First-principles data

rev-vdW-DF2 predicts that acac adsorbed on Al-terminated θ-CuAl2(001) (acac: acetylacetonate) (remark: the surface itself rearranges) has a minimum adsorbate–surface C–Al distance of 2.04 Å, a minimum adsorbate–surface O–Al distance of 1.87 Å, a longest intra-adsorbate C-C bond length of 1.52 Å and a maximum C-O bond length within the adsorbate of 1.49 Å.
r²SCAN on r²SCAN+rVV10 geometries gives a surface O atom (bonded to H and Ga, and to Si of the adsorbate; 0.2 Å above the adsorbate-free surface's top heavy atom) beside intact adsorbed SiH2I2 on amorphous InGaZnO4 with 6.9 OH per nm² (coverage 0.86 per nm²) (remark: one small patch, and a learned potential made the glass; the surface is metastable, as it has a lower form; at best metastable, as a reacted form is lower) an O Bader charge (ground state) of -1.37 e and a Bader atomic charge q(O) in the core-hole final state, hole charge counted of -0.93 e.
r²SCAN+rVV10 predicts that Ce-doped tetragonal HfO2 (P42/nmc) with 6.25% of the cation sites substituted (+1% biaxial strain relative to the polar phase's (111) plane, lowest-energy orientation for this phase, one Hf30Ce2O64 SQS cell) (remark: not checked against measurements; the tetragonal cell is distorted, and is tetragonal only on average) has a pseudocubic lattice parameter, shortest axis of 5.081 Å, a bpc (apc ≤ bpc ≤ cpc) of 5.096 Å and a length of the longest pseudocubic cell edge of 5.228 Å.
r²SCAN-D4//ωB97X-D3(BJ) predicts that the gas-phase dissociative electron attachment e⁻ + TiCl2I → TiClI + Cl⁻ (remark: not checked against measurements) has a thermochemical threshold at 0 K of 1.07 eV.
rev-vdW-DF2 gives an ordered monolayer of the thiol C4H10S (R-SH → RS* + H*, R = butyl, H* on a surface anion) on TiO2 (anatase, (101) surface, no adsorbates) (2.58 molecules/nm², 1 per cell) (remark: this kind of calculation missed its lab check; such changes were mostly too negative; protons moved, so the layer isn't quite the equation's product) a ΔWF upon coating (vacuum-level offset, band bending not included) of -1.33 eV.
rev-vdW-DF2 predicts that the loss of one H atom from adsorbed CH3CH2CH2 to the Rh(111) surface, leaving CH3CHCH2* and H* (remark: not checked against measurements) has a reaction energy relative to isolated adsorbed species, without coadsorbate interactions of -0.46 eV.
CCSD(T)//ωB97X-D3(BJ) predicts that the gas-phase dissociative electron attachment e⁻ + CFCl → CF⁻ + Cl (remark: not checked against measurements) has a thermochemical threshold at 0 K of 2.95 eV.
rev-vdW-DF2 predicts that cyclo[CH(SiH2)CHCHCHCH] adsorbed on Si-terminated NbSi2(10-12) has a minimum adsorbate–surface Si–Nb distance of 2.69 Å, a d_min(Si_ads-Si_surf) of 2.72 Å, a minimum adsorbate–surface H–Nb distance of 1.95 Å, a minimum adsorbate–surface C–Si distance of 1.93 Å, a minimum adsorbate–surface C–Nb distance of 2.77 Å and a maximum Si-H bond length within the adsorbate of 1.63 Å.
r²SCAN on r²SCAN+rVV10 geometries gives a surface Cl atom (bonded to O of the adsorbate; 0.3 Å above the adsorbate-free surface's top heavy atom) beside reacted atomic O (turned into ClO (with Cl from the slab, on Si)) on Cl-terminated α-cristobalite SiO2(101) (4.9 Cl/nm²) (surface coverage 0.61 nm⁻²) (remark: other products may be lower; less sure, as electrons probably drifted into a level that the hole pulls down) a Bader atomic charge q(Cl) in the core-hole final state, hole charge counted of 0.65 e.
HSE predicts that one added water molecule (whole or as two hydroxyls) in amorphous In-Zn oxide (In:Zn = 1:5) (Fermi level at the conduction band minimum, against water vapour) (remark: a learned potential made the glass; not checked against measurements, and a related check on crystals missed; without dispersion) has a standard deviation over sites beside voids of the formation energy (charge 0, as two hydroxyls) of 0.58 eV and a standard deviation over sites beside voids of the formation energy (charge 0, as a whole molecule) of 0.64 eV.
LC-ωPBE-D3(BJ)/SMD//B3LYP-D4 predicts that the aqueous oxidation of the Ge-Ge bond of GeH2(GeH3)-GeH3 (a cluster model of germanium) by H2O2 with HCl (3 additional explicit water molecules, 1 M preassociated etchant, single-step oxidation) (remark: this method missed its lab check; ωB97M-V's barriers for Ge and SiGe are far above those from measured etch rates) has a maximum Gibbs energy rise from the reactants or any minimum to a later transition state at 25 °C of 182.1 kJ/mol and a decadic logarithm of the Eyring–Polanyi rate per bond in s⁻¹ at 25 °C with the pre-formed etchant complex at 1 mol dm⁻³ of -19.1.
GGA-PBEsol predicts that scandium impurity at the CSL Σ9 (221)[1-10] symmetric tilt boundary in fcc copper (area per solute atom of 0.77 nm²) (remark: the same calculation in r2SCAN missed its lab check) has a min E_seg vs. substitutional solute in bulk Cu (E_seg < 0: segregation favored) of -0.62 eV.
optB88-vdW//rev-vdW-DF2 predicts that hydrogen transfer from adsorbed SiH2Br2 to the Si-terminated (10-11) surface of hexagonal MoSi2 to form adsorbed SiHBr2 (remark: not checked against measurements; the surface itself rearranges) has a reaction energy relative to isolated adsorbed species, without coadsorbate interactions of -0.72 eV.
HSE06 on r²SCAN+rVV10 geometries predicts that polar o-ZrO2 with 9.38% of the cations replaced by Mg and 4.69% of the O sites left vacant as compensation (zero stress, single Zr29Mg3O61 SQS, homogeneous polarization switching via the tetragonal phase) (remark: not checked against measurements; a more distorted form of the stress-free polar phase is lower; probably an upper bound) has an energy barrier for polarization reversal of 17.0 meV per formula unit.
r²SCAN predicts that Mo at the In position in cubic In2O3 (In sublattice position coordinated by 6 O atoms, mean separation 2.19 Å, total spin magnetization 0 μB (charge state +3), 1 μB (charge state +2)) has a total mass-weighted distortion ΔQ (+3/+2) of 1.61 amu^½ Å and a maximum ionic displacement between the +3 and +2 charge states of 0.10 Å.
rev-vdW-DF2 on r²SCAN+rVV10 geometries predicts that one Pd atom on free-standing pristine monolayer 1T-PtSe2 (remark: not checked against measurements; may not be converged) has an activation energy for penetration of the sheet from the site where it lands of 2.14 eV.
GGA-PBEsol predicts that the band of the bend of SiH bonded to three Si (2 modes per cell) at the reacting site after the step AsH3(g) → AsH2* + H* (at the two atoms of one dimer (bare Si and bare Si)) on clean Si(001)-2×1 (2.4 nm² cell) (remark: the product may have lower forms) has an intensity-weighted band center in the harmonic approximation of 587 cm^-1.
PBEsol ΔSCF on r²SCAN+rVV10 geometries predicts that a C atom (bonded to 2 H and 2 C; C-C 1.51 to 1.52 Å) of gaseous butanol (BuOH) (isolated gas-phase molecule) has a C 1s XPS binding energy on the vacuum scale with single-line experimental calibration of 290.55 eV and a shift in C 1s core ionisation energy relative to carbon attached to 4 H in CH4 gas of -0.29 eV.
r²SCAN gives an In atom (bonded to 6 O; 3.98 Å from the defect) at an O vacancy (charge +2; the missing O was bonded to 3 In and 1 Zn; nearest metals In at 2.3 Å, In at 2.4 Å, In at 2.4 Å, Zn at 2.7 Å and Ga at 3.6 Å) in amorphous In-Ga-Zn-O (In:Ga:Zn = 4:1:1) (remark: such values missed their lab check, which had only other elements; a learned potential made the glass; includes a lasting rearrangement of the glass) a quadrupole coupling constant C_Q of ¹¹⁵In of -214 MHz and a ηQ of 0.40.
HSE gives V_O in amorphous In-Ga-Zn-O (In:Ga:Zn = 10:1:1 at. ratio) (sample average, EF set to the CBM, μ = ½E(O2)) (remark: a learned potential made the glass; not checked against measurements) a ΔEf of the most stable configuration among the sites, q = +2 of 1.10 eV and a ΔEf of the most stable configuration among the sites, q = 0 of 2.21 eV.
HSE predicts that interstitial Si in β-Si3N4 (space group P63/m) (net spin 1 μB at charge -3 and 0 μB at charge -4, in a metastable form at charge -4) (remark: an unsure charge correction; such values missed their lab check) has a Franck–Condon relaxation energy in charge state -3 after a vertical transition from charge state -4 of 0.64 eV, a Huang–Rhys factor in charge state -3, starting from the geometry of charge state -4 of 8.7, an effective mode energy in charge state -3, one-dimensional -3/-4 configuration coordinate of 61 meV, a Franck–Condon relaxation energy in charge state -4 after a vertical transition from charge state -3 of 0.62 eV, a Huang–Rhys factor in charge state -4, starting from the geometry of charge state -3 of 8.4 and an effective mode energy in charge state -4, one-dimensional -3/-4 configuration coordinate of 61 meV.
transition-state theory on rev-vdW-DF2//r²SCAN+rVV10 predicts that the reaction PH3(g) → PH2* + H* (dissociative adsorption) at the two atoms of one dimer (bare Si and bare Si) on clean Si0.5Ge0.5(001)-(2×1), coherently strained to the Si lattice constant (−2.0%) (slab model with a 2.36 nm² lateral cell) (remark: r2SCAN+rVV10 missed its lab check on barriers; one random arrangement of the alloy) has a log10 of the surface reaction rate constant in s⁻¹, starting from the adsorbed state, at 800 °C of 8.8 and a log10 of the surface reaction rate constant in s⁻¹, starting from the adsorbed state, at 1000 °C of 9.4.
r²SCAN gives monoclinic (P21/c) ZrO2 with Y on 12.5% of the cation sites and Ta on 12.5% of the cation sites (stress-free, one quasi-random Zr24Y4Ta4O64 cell) (remark: not checked against measurements) an E − E_Pca2_1 of -32.5 meV per formula unit.
ωB97M-V//ωB97X-D3(BJ) gives the gas-phase dissociative electron attachment e⁻ + Si(NH2)(OMe)3 → Si(NH2)(OMe)2⁻ + OCH3 (remark: not checked against measurements) a thermochemical threshold at 0 K of 3.99 eV.
HSE gives an oxygen divacancy (v_O–v_O) in monoclinic ZrO2 (charge -1, spin 1/2, on the O site with 4 Zr at a mean 2.21 Å and the O site with 4 Zr at a mean 2.21 Å, about Ci symmetry, nucleus: Zr with 7 O at 2.05 to 2.28 Å, 4.07 Å from the atom with the most spin, mean of 2 alike) (remark: hardly checked against measurements for such a metal; much of the isotropic part may be the PAW potential's error; the isotropic part is numerically unsure by about 3 MHz; the orbital term is left out, and may be large; the isotropic part lacks core polarization) an a_iso(⁹¹Zr) of -2.45 MHz.
scalar-relativistic LDA predicts that the B–Lu pair (neutral atoms, isolated) (lowest electronic state found, relative to the separated-atom limit) (remark: not checked against measurements) has an interatomic potential at 1.6 Å of 0.610 eV, an interatomic potential at 1.8 Å of -1.583 eV and an interatomic potential at 2 Å of -2.714 eV.
PBE0-D3(BJ)//ωB97X-D3(BJ) gives the homogeneous gas-phase protolytic reaction between Al(CH3)3 and HCl producing Al(CH3)2Cl and CH4 (remark: the same calculation in ωB97M-V missed its lab check on activation energies) an enthalpy of activation at 298 K (singlet pathway, from separated reactants) of -17.0 kJ/mol.
r²SCAN with a full core hole predicts that an O atom (neighbours Zn at 1.95 Å (which has 4 O), Zn at 1.97 Å (4 O), In at 2.03 Å (6 O)) in amorphous In-Ga-Zn-O (In:Ga:Zn = 1:3:6) (quenched sample no. 4, free of defects, convolved with a 1 eV broadening function, energies calibrated on the observed peak of ZnO) (remark: such values missed their lab check; a learned potential made the glass) has an O K-edge onset energy (σ = 0.25 Mb) of 531.06 eV, an E_centroid (O K-edge XAS, 528–548 eV) of 538.88 eV, an energy position of peak 1 of 4 in the O K-edge X-ray absorption near-edge structure of 534.3 eV, an absorption peak position E_peak at the O K edge (peak 2 of 4) of 538.6 eV, an energy of the 3rd of 4 peaks in the O K-edge XAS spectrum of 541.1 eV and an O K-edge XAS peak position (4th of 4 peaks) of 547.3 eV.
DD-RSH-CAM predicts that Co at the Ga position in monoclinic GaAl7N8 (space group Cm) (alloy with an ordered atomic arrangement) (remark: this method missed its lab check on levels) has a luminescence band width at 300 K for capture of an electron by the defect with charge 0 of 0.63 eV.
CCSD(T)//ωB97X-D3(BJ) predicts that the gas-phase dissociative electron attachment e⁻ + Ga(NMe2)2 → Ga(NMe2) + NMe2⁻ (remark: not checked against measurements) has a thermochemical threshold at 0 K of 0.59 eV.
r²SCAN gives an As antisite on the Ga site in CuAu-I ordered InGaAs2 (space group P-4m2) (chemically ordered alloy, most stable configuration at every charge state) (remark: one charge would lose its carrier to a band; not checked against measurements) a (0/+1) donor level above the valence band of 0.31 eV, a pressure coefficient of the energy separation from the VBM up to the (+1/0) level of 12 meV/GPa and a linear pressure coefficient of E_CBM − ε(+1/0) of 84 meV/GPa.
DD-PBE0 on HSE06 geometries predicts that the H interstitial in quartz-type GeO2 (charge 0, spin 1/2, about C1 symmetry, nucleus: Ge with 4 O at 1.73 to 1.75 Å, 3.21 Å from the atom with the most spin) (remark: this charge is never the stable one) has a nuclear quadrupole coupling constant CQ of ⁷³Ge of 15.2 MHz and a net spin within the atom's Voronoi cell of 0.016 electrons.